According to rev-vdW-DF2//r²SCAN+rVV10, the reaction HfCl4 → HfCl3* + Cl* at a full inhibitor layer of hexanethiol (bound by HexSH + OH* → C6H13S* + H2O; 4.2 per nm²), less one molecule per cell, on amorphous HfO2 with 6.7 OH/nm² (1.19 nm² cell) (remark: not checked against measurements; an unconfirmed saddle; one patch of a glass that a learned potential made) has an ETS relative to the separated reactants of -0.55 eV, a reaction barrier from the adsorbed state of 0.94 eV and an ETS(inhibited) − ETS(uninhibited), each at its best site of 1.22 eV.
According to HSE06 on r²SCAN geometries, heavily hydrogen-doped ZnO (P63mc, 2.78% of the oxygen replaced, 1.2×10²¹ dopant atoms/cm³) (periodic array of neutral dopants, at the undoped r2SCAN lattice, site symmetry 3m, no spin-orbit coupling) (remark: this method missed its lab check; another form is close in energy, and other methods may prefer it) has an EF − E_VBM of 3.608 eV, a blue shift of the absorption edge of 1.239 eV, an electron effective mass from the plasma frequency of 0.507 m_0 and an unscreened free-carrier plasma energy of 1.79 eV.
According to DFT (r2SCAN), the antiphase boundary on (110) in ZnTe (F-43m) (after sliding sideways from the ideal structure, repeated every 30 Å) (remark: not checked against measurements) has a theoretical BGN of 1.038 eV, a VBM shift relative to the perfect crystal of 0.540 eV and a conduction-band-edge shift with respect to the defect-free crystal, ΔE_CBM of -0.498 eV.
At the HSE06 on r²SCAN+rVV10 geometries level, α-PbO2-type TiO2 with 5 Hf for Ti in 8 formula units (one quasi-random cell, stress-free) (remark: the same calculation in r2SCAN+rVV10 missed its lab check; these methods wrongly put other TiO2 phases below rutile; the α-PbO2-type cell's phonons weren't tested) shows an energy relative to rutile of -19.9 meV per formula unit.
According to transition-state theory on rev-vdW-DF2//r²SCAN+rVV10, the reaction O-H* + BuCHCH2 → O-(BuCHCH2·H)* (BuCHCH2 = 1-hexene) on model SiOCH: methylated a-SiO2, 2.8 Si-CH3 nm⁻², 1.4 OH nm⁻² (1.45 nm² cell, gas at 10 Pa) (remark: this method missed its lab check on sticking probabilities; one patch of a glass that a learned potential made; the slab may have a lower form) has a log10(r_net / s⁻¹) per site at 150 °C, competing reactions neglected of -14.5, a log10(r_net / s⁻¹) per site at 250 °C, competing reactions neglected of -12.0, a log10(r_net / s⁻¹) per site at 350 °C, competing reactions neglected of -10.2 and a log10(r_net / s⁻¹) per site at 450 °C, competing reactions neglected of -9.2.
According to RPBE + transition-state theory with r²SCAN vibrations, aluminum-on-platinum-site plus platinum monovacancy pair in trigonal Al3Pt2 (P-3m1, no. 164) (remark: the same calculation in r2SCAN missed its lab check on diffusion in compounds; a lower path may exist) has a log10 of the defect diffusion coefficient along the c axis in cm²/s at 300 °C of -27.2.
According to RPBE on r²SCAN geometries, neutral Va_N in hexagonal TaN (P-6m2, no. 187) (remark: not checked against measurements; may not be converged with the cell's size) has an E_f (N2 reference) of 4.18 eV.
According to r²SCAN-D4//PBE0-D3(BJ), the gas-phase reaction SiF(OH)3 → SiF(OH)2 + OH (remark: not checked against measurements) has a bond dissociation enthalpy at 298 K of 549.3 kJ/mol.
According to r²SCAN+rVV10, a free-standing (001) film of 6 cation layers cut from monoclinic (P21/c) ZrO2 (in-plane lattice relaxed, with areas as cut, bare) (remark: not checked against measurements; the film left that phase as it relaxed, and what it became depends on the search) has a cation-plane spacing d(1–2), numbered from the outermost plane, mean of top and bottom of 2.447 angstrom, a cation-plane spacing d(2–3), numbered from the outermost plane, mean of top and bottom of 2.867 angstrom and a cation-plane spacing d(3–4), numbered from the outermost plane, mean of top and bottom of 2.432 angstrom.
According to r²SCAN+rVV10, orthorhombic Pca2_1 HfO2 with La and Gd on 3.12% and 3.12% of the cation sites and compensating V_O on 1.56% of the O sites (stress-free, one quasi-random Hf30LaGdO63 cell, uniform polarization reversal with the polar and spacer layers swapping roles) (remark: this method missed its lab check; another path to the same state is lower; real films switch at far lower fields) has an intrinsic coercive field for forward switching, from the steepest slope of the energy path of 16.9 MV/cm and a homogeneous-switching coercive field from the path's steepest slope, backward of 14.6 MV/cm.
According to G₀W₀@r²SCAN + r²SCAN relaxation energies, Ti_Zr in monoclinic ZrHfO4 (P21, no. 4) (an ordered alloy) (remark: less sure for a partly filled d or f shell; the host's gap may be too narrow; not converged with the cell's size; not checked against measurements) has an E(0/−) - E_VBM of 3.88 eV.
At the transition-state theory on rev-vdW-DF2//r²SCAN+rVV10 level, MoO2Cl2 adsorbed on a full inhibitor layer of phenol (bound by phenol → C6H5O* + H*; 1.7 per nm²) on a-Si3N4 with 4.3 NH2/nm² and 4.3 NH/nm² (1.16 nm² cell, gas at 10 Pa) (remark: not checked against measurements; one patch of a glass that a learned potential made; the slab has a lower form; with estimated vibrations) shows a log10(θ) at adsorption-desorption equilibrium for the intact molecule, 400 °C, reactions ignored of -4.3.